DFT results

When a complex of H in an interstitial position and Al replacing Zr (H_i–Al_Zr) in ordered Hf0.5Zr0.5O2 in Pc (polar orthorhombic phase, Hf and Zr in alternate (001) planes, charge -1, spin 1/2, about C1 symmetry, nucleus: Zr with 7 O at 2.09 to 2.48 Å, with the most spin) is calculated with PBEsol on HSE06 geometries (remark: hardly checked against measurements for such a metal; this charge is never the stable one; the orbital term is left out, and may be large; the isotropic part lacks core polarization), the axial hyperfine parameter b of ⁹¹Zr (defined by A∥ = a + 2b) is -11.4 MHz.
When a complex of a Si monovacancy and an O monovacancy (VSi–VO) in zircon-type ZrSiO4 (charge -3, spin 1/2, about Cs symmetry, nucleus: Zr with 7 O at 2.14 to 2.30 Å, with the most spin) is calculated with r²SCAN on HSE06 geometries (remark: hardly checked against measurements for such a metal; the orbital term is left out, and may be large; the isotropic part lacks core polarization; in a test radical the isotropic part was over 25% off the all-electron value), the axial hyperfine parameter b of ⁹¹Zr (defined by A∥ = a + 2b) is -18.7 MHz.
We ran PBEsol on HSE06 geometries on a complex of Ge replacing Zr and Ge replacing Zr (GeZr–GeZr) in monoclinic ZrO2 in P21/c (charge -1, spin 1/2, about C1 symmetry, nucleus: Zr with 7 O at 2.05 to 2.27 Å, 3.64 Å from the atom with the most spin) (remark: this charge is never the stable one; the isotropic part lacks core polarization) and found that its axial hyperfine parameter b of ⁹¹Zr (defined by A∥ = a + 2b) is -1.31 MHz.
We ran r²SCAN on HSE06 geometries on Si on Al's site next to Zr on Al's site in α-Al2O3 in R-3c (charge -1, spin 1/2, about C1 symmetry, nucleus: Zr with 6 O at 2.10 to 2.23 Å, part of the defect and with the most spin) (remark: hardly checked against measurements for such a metal; this charge is never the stable one; the orbital term is left out, and may be large; the isotropic part lacks core polarization; in a test radical the isotropic part was over 25% off the all-electron value) and found that its axial hyperfine parameter b of ⁹¹Zr (defined by A∥ = a + 2b) is -18.8 MHz.